1. Σ7 (321)[-111] symmetric tilt grain boundary in bcc W, stretched perpendicular to the GB plane at 0 K, in-plane lattice parameters fixed, bicrystal of 60 sites, 5.5 Å minimum width, GBs 13 Å apart, energy cutoff of 520 eV, strain measured from the undoped bicrystal length, tension taken as positive: r²SCAN normal stress (at 0% strain) -0.3 GPa, normal stress (at 3% strain) 11.9 GPa, normal stress (at 6% strain) 21.6 GPa, normal stress (at 9% strain) 29.0 GPa, normal stress (at 10.5% strain) 31.8 GPa, normal stress (at 11.25% strain) 32.9 GPa
2. Si substituting for Mo at the Σ9 (114)[1-10] symmetric tilt grain boundary in bcc Mo, one Si atom per 0.21 nm² of boundary, pulled along its normal at 0 K with the lateral lattice held, 36-site bicrystal 4.5 Å across at its narrowest with boundaries 14 Å apart, strain counted from the clean bicrystal's length, tension positive: RPBE (remark: not fully relaxed) normal stress (at 11.25% strain) 15.6 GPa, normal stress (at 12% strain) 14.8 GPa
3. Σ5 (210)[001] symmetric tilt grain boundary in fcc Cu, stretched perpendicular to the GB plane at 0 K, in-plane lattice parameters fixed, bicrystal of 30 sites, 3.6 Å minimum width, GBs 12 Å apart, energy cutoff of 450 eV, strain measured from the undoped bicrystal length, tension taken as positive: GGA-PBEsol normal stress (at 0% strain) 0.2 GPa, normal stress (at 3% strain) 5.4 GPa, normal stress (at 6% strain) 9.8 GPa, normal stress (at 9% strain) 13.3 GPa, normal stress (at 12% strain) 16.2 GPa, normal stress (at 15% strain) 18.5 GPa